Calculated properties

| Crystal | Space group | Theory | Result | experiment |
|---|---|---|---|---|
| Al1 N4 Sc1 Sn1 Zn1 | Pm | PBEsol | density 5.050 g/cm³; mean distance to the nearest neighbour 1.983 Å; lattice constant a 5.305 Å; lattice constant b 3.331 Å; lattice constant c 5.807 Å; β of the conventional cell 90.11 ° | - |
| Co4 Ni1 Pd8 Pt3 | R3m | PBEsol | density 13.28 g/cm³; mean distance to the nearest neighbour 2.575 Å; lattice constant a 5.374 Å; lattice constant c 25.97 Å; mean distance from Ni to its 12 nearest neighbours 2.649 Å; mean distance from Pt to its 12 nearest neighbours 2.676 Å | - |
| C2 Co3 Fe1 Mn2 Sc2 | Fmmm | PBEsol | density 6.912 g/cm³; mean distance to the nearest neighbour 2.055 Å; lattice constant a 7.586 Å; lattice constant b 7.590 Å; lattice constant c 7.617 Å; mean distance from Co to its 2 nearest neighbours 1.898 Å | - |
| Li2Mg4Ni2Ag | Cm | PBEsol | density 3.917 g/cm³; mean distance to the nearest neighbour 2.651 Å; mean distance from Mg to its 14 nearest neighbours 2.935 Å; mean distance from Li to its 14 nearest neighbours 2.927 Å | - |
| Au2 Hf1 Hg1 Li2 | Cm | PBEsol | density 12.57 g/cm³; mean distance to the nearest neighbour 2.727 Å; lattice constant a 9.505 Å; lattice constant b 3.316 Å; lattice constant c 6.984 Å; β of the conventional cell 109.1 ° | - |
| Ba3 Ir3 Ni1 Ru2 Sb6 | F222 | r2SCAN | density 8.808 g/cm³; mean distance to the nearest neighbour 2.776 Å; lattice constant a 6.154 Å; lattice constant b 13.31 Å; lattice constant c 18.23 Å; mean distance from Sb to its 4 nearest neighbours 2.584 Å | - |
| Br2 I1 Ir1 | C2 | r²SCAN+rVV10 | density 6.908 g/cm³; mean distance to the nearest neighbour 2.536 Å; lattice constant a 6.550 Å; lattice constant b 11.20 Å; lattice constant c 6.559 Å; β of the conventional cell 106.9 ° | - |
| Al2 As1 In4 N3 P2 | R3 | r2SCAN | density 5.159 g/cm³; mean distance to the nearest neighbour 2.209 Å; lattice constant a 6.366 Å; lattice constant c 19.04 Å; mean distance from In to its nearest neighbour 2.264 Å | - |
| Mg2Cd8S6TeSe3 | Pm | HSE06 | density 4.630 g/cm³; mean distance to the nearest neighbour 2.563 Å; lattice constant a 7.346 Å; lattice constant b 4.242 Å; lattice constant c 17.49 Å; β of the conventional cell 98.00 ° | - |
| Al1 Cd1 In6 Mg8 | I4/mmm | r2SCAN | density 4.834 g/cm³; mean distance to the nearest neighbour 3.099 Å; lattice constant a 4.515 Å; lattice constant c 34.48 Å; mean distance from Cd to its 12 nearest neighbours 3.077 Å; mean distance from Al to its 12 nearest neighbours 3.077 Å | - |
| Nb1 Se8 V3 | Imm2 | rVV10 | density 5.609 g/cm³; mean distance to the nearest neighbour 2.548 Å; lattice constant a 3.419 Å; lattice constant b 25.68 Å; lattice constant c 5.918 Å; mean distance from Nb to its 6 nearest neighbours 2.611 Å | - |
| Be4 Fe3 Ru1 Si4 | Imm2 | r2SCAN | density 5.776 g/cm³; mean distance to the nearest neighbour 2.319 Å; lattice constant a 4.023 Å; lattice constant b 8.044 Å; lattice constant c 7.410 Å; mean distance from Ru to its 10 nearest neighbours 2.405 Å | - |
| Hf1 O8 Ta3 | Pmmm | r2SCAN | density 9.814 g/cm³; mean distance to the nearest neighbour 2.026 Å; lattice constant a 2.997 Å; lattice constant b 6.884 Å; lattice constant c 6.967 Å; mean distance from Ta to its 6 nearest neighbours 2.058 Å | - |
| Ga1 Ge3 Mn8 | Amm2 | r2SCAN | density 6.504 g/cm³; mean distance to the nearest neighbour 2.574 Å; lattice constant a 5.320 Å; lattice constant b 5.313 Å; lattice constant c 13.13 Å; mean distance from Ge to its 9 nearest neighbours 2.633 Å | - |
| As4 Pd4 Zr3 | I-42m | HSE06 | density 7.521 g/cm³; mean distance to the nearest neighbour 2.603 Å; lattice constant a 6.080 Å; lattice constant c 11.94 Å; mean distance from Pd to its 7 nearest neighbours 2.618 Å | - |
| Cs2SnPbBr6 | P4/m | HSE06 | density 4.390 g/cm³; mean distance to the nearest neighbour 3.123 Å; mean distance from Pb to its 6 nearest neighbours 3.000 Å; mean distance from Sn to its 6 nearest neighbours 2.960 Å | - |
| Ag2 Au4 Cd3 | C2/m | r2SCAN | density 13.55 g/cm³; mean distance to the nearest neighbour 2.893 Å; lattice constant a 12.76 Å; lattice constant b 4.025 Å; lattice constant c 6.738 Å; β of the conventional cell 108.2 ° | - |
| Cr2 Mo1 N4 Nb2 W3 | I4mm | PBEsol | density 11.77 g/cm³; mean distance to the nearest neighbour 2.080 Å; lattice constant a 4.295 Å; lattice constant c 15.19 Å; mean distance from Mo to its nearest neighbour 2.155 Å; mean distance from W to its nearest neighbour 2.047 Å | - |
| F18 Ge1 Sn2 Sr3 | R32 | HSE06 | density 3.750 g/cm³; mean distance to the nearest neighbour 1.980 Å; lattice constant a 9.479 Å; lattice constant c 15.62 Å; mean distance from Sn to its 6 nearest neighbours 1.973 Å; mean distance from Ge to its 6 nearest neighbours 1.808 Å | - |
| LaScO3 | R-3c | HSE06 | density 5.799 g/cm³; mean distance to the nearest neighbour 2.144 Å; lattice constant a 5.760 Å; lattice constant c 13.87 Å; mean distance from Sc to its 6 nearest neighbours 2.093 Å | LaScO3 (perovskite, Pnma): density = 5.786 g/cm³ (from unit-cell volume) |
| Ag3 Ca5 Y1 | Amm2 | r2SCAN | density 3.787 g/cm³; mean distance to the nearest neighbour 3.139 Å; lattice constant a 4.669 Å; lattice constant b 13.98 Å; lattice constant c 8.235 Å; mean distance from Ca to its 4 nearest neighbours 3.240 Å | - |
| Al5 Co2 Pt1 Ru2 | C2/m | r2SCAN | density 7.639 g/cm³; mean distance to the nearest neighbour 2.459 Å; lattice constant a 12.07 Å; lattice constant b 4.016 Å; lattice constant c 6.981 Å; β of the conventional cell 123.4 ° | - |
| Br3 Cl1 Ni2 | P1 | r²SCAN+rVV10 | density 4.775 g/cm³; mean distance to the nearest neighbour 2.266 Å; mean distance from Cl to its 2 nearest neighbours 2.202 Å; mean distance from Br to its 2 nearest neighbours 2.335 Å | - |
| Al1 Ga1 Hf2 Pt12 | I4/mmm | r2SCAN | density 18.75 g/cm³; mean distance to the nearest neighbour 2.777 Å; lattice constant a 5.610 Å; lattice constant c 15.73 Å; mean distance from Ga to its 12 nearest neighbours 2.785 Å; mean distance from Al to its 12 nearest neighbours 2.779 Å | - |